Simulation summary

At the RPBE//rev-vdW-DF2 level, CH3F* dissociation into CH3* and F* on the Si-terminated C49-TiSi2(021) surface (a < c < b) shows a reaction barrier measured from the adsorbed reactant of 1.01 eV and a transition-state energy relative to the gas-phase reactant of 1.05 eV.
According to r²SCAN+rVV10//rev-vdW-DF2, the reaction HCOOH* → HCO* + OH* on Ru(10-11) (remark: the same calculation in rev-vdW-DF2 missed its lab check) has a reaction barrier measured from the adsorbed reactant of 0.30 eV and a transition-state energy relative to the gas-phase reactant of -1.06 eV.
At the rev-vdW-DF2 level, the reaction Rh(CH2CHCHCH2)(Cp)* → Rh(CH2CHCCH2)(Cp)* + H* on Rh(111) (remark: this method missed its lab check) shows a reaction barrier measured from the adsorbed reactant of 0.65 eV and a transition-state energy relative to the gas-phase reactant of -2.18 eV.
At the rev-vdW-DF2 level, CH3CH2I* → CH2CH2I* + H* on Mo(110) precovered with 2.7 CH2CHCH2/nm² (in-plane cell area 1.12 nm²) (remark: this method missed its lab check on clean surfaces' barriers; the barrier may be too high, as the path starts above the reactants' lowest state; the saddle is mainly another motion than the bond's breaking; further bonds break past the saddle) shows a reaction barrier measured from the adsorbed reactant of 0.37 eV and a reverse reaction barrier with respect to separately adsorbed products of 0.30 eV.
At the r²SCAN+rVV10//rev-vdW-DF2 level, CHNCH(ads) → CHNC(ads) + H(ads) on the Ir(111) surface (remark: the same calculation in rev-vdW-DF2 missed its lab check) shows a reaction barrier measured from the adsorbed reactant of 0.62 eV.
At the optB88-vdW//rev-vdW-DF2 level, the reaction Cu(hfac)2* → Cu(CF3C(O)CC(CF3)O)(hfac)* + H* on Al-terminated θ-CuAl2(001) precovered with 21.9 Cu per nm² (1.83 nm² cell, hfac: hexafluoroacetylacetonate) (remark: the same calculation in rev-vdW-DF2 missed its lab check on clean surfaces' barriers; the surface itself rearranges; the layer rearranges into a lower form than its reference; it may split as it lands; counts from the reactant's rearranged layer; the layer is metastable) shows a reaction barrier measured from the adsorbed reactant of 1.49 eV.
At the r²SCAN+rVV10//rev-vdW-DF2 level, dissociation of adsorbed C2H2 into 2 adsorbed CH on the Co/Si-terminated CoSi(100) surface (remark: the same calculation in rev-vdW-DF2 missed its lab check; the slab's lower magnetic state isn't used) shows a reaction barrier measured from the adsorbed reactant of 1.25 eV and a transition-state energy relative to the gas-phase reactant of -1.01 eV.
According to rev-vdW-DF2, the reaction RuO4* → RuO3* + O* on Al-terminated RuAl(100) precovered with 6.5 CH3 per nm² (1.07 nm² cell) (remark: this method missed its lab check on clean surfaces' barriers; the surface itself rearranges; the layer rearranges into a higher form than its reference, and a lower one may exist; the barrier may be too high, as the path starts above the reactants' lowest state; the saddle has no imaginary mode on a rigid slab) has a reaction barrier measured from the adsorbed reactant of 1.05 eV.
At the r²SCAN+rVV10//rev-vdW-DF2 level, HCN* → CH* + N* on Ni/Si-terminated NiSi(111) (remark: the same calculation in rev-vdW-DF2 missed its lab check) shows a reaction barrier measured from the adsorbed reactant of 1.44 eV and a transition-state energy relative to the gas-phase reactant of -0.97 eV.
At the RPBE//rev-vdW-DF2 level, CH3N(CH3)CH2CHN(CH3)CH3* dissociation to CH3N(CH3)CHCHN(CH3)CH3* + H* on Ni-terminated δ-Ni2Si(100) (cell axes ordered b < a < c) shows a reaction barrier measured from the adsorbed reactant of 0.90 eV.
At the rev-vdW-DF2 level, the reaction MoCp2(NH)* → MoCp2* + NH* on Mo/N-terminated β-Mo2N(001) (remark: this method missed its lab check; the program warned about an electronic state; the barrier may be far too high, as the path may not begin at the reactant's lowest pose) shows a reaction barrier measured from the adsorbed reactant of 0.63 eV.
At the optB88-vdW//rev-vdW-DF2 level, the reaction SiClOH* → OH* + SiCl* on Mo/Si-terminated tetragonal MoSi2(110) (remark: the same calculation in rev-vdW-DF2 missed its lab check) shows a reaction barrier measured from the adsorbed reactant of 0.89 eV.